Task: estimate the r2SCAN+rVV10 result for Rb₂PdI₂Cl₂ (Pmm2, #25).
Answer: dNN(Pd–Cl) 2.38 Å, dNN(Pd–I) 2.59 Å and dNN(Rb–Cl) 3.30 Å

Q: What does r²SCAN give for TaNbCrMn (F4̄3m, #216)?
A: The dNN(Nb–Cr) is 2.66 Å, the dNN(Ta–Cr) is 2.66 Å and the dNN(Ta–Mn) is 2.66 Å.

Task: estimate the r²SCAN result for antiperovskite Fe₃AgN.
Answer: dNN(Fe–N) 1.94 Å and dNN(Fe–Ag) 2.74 Å

Q: What does r²SCAN give for SrCF (C2/m, #12)?
A: The shortest C–C distance is 1.25 Å and the dNN(Sr–F) is 2.49 Å.

Task: estimate the r²SCAN result for Nb₃IrN (Cmcm, #63).
Answer: dNN(Nb–N) 2.14 Å and dNN(Nb–Ir) 2.71 Å

Task: estimate the r²SCAN result for ZrCu₄Zn₅ (P4/mmm, #123).
Answer: dNN(Cu–Zn) 2.53 Å and dNN(Zr–Zn) 2.91 Å

Q: What does r²SCAN give for RhZnAl₃ (P2₁/c, #14)?
A: The dNN(Zn–Al) is 2.45 Å and the dNN(Rh–Al) is 2.51 Å.

Q: What does r²SCAN give for NaO₂ (Pbca, #61)?
A: The shortest O–O distance is 1.34 Å and the dNN(Na–O) is 2.37 Å.

Q: What does r²SCAN give for MgTa₂Ir₃ (P4/mmm, #123)?
A: The dNN(Ta–Ir) is 2.69 Å and the dNN(Mg–Ir) is 2.75 Å.

Task: estimate the r²SCAN result for La2WCrC3 (Cm).
Answer: dNN(Cr–C) 1.95 Å, dNN(W–C) 2.06 Å and dNN(La–C) 2.51 Å

Task: estimate the r²SCAN result for Y₄MgRu₂Ag (R3̄m, #166).
Answer: dNN(Y–Ag) 3.01 Å, dNN(Y–Ru) 3.02 Å and dNN(Y–Mg) 3.07 Å

Q: What does r²SCAN give for TlErCr₂O₈ (P3̄m1, #164)?
A: The dNN(Cr–O) is 1.59 Å, the dNN(Er–O) is 2.21 Å and the dNN(Tl–O) is 2.96 Å.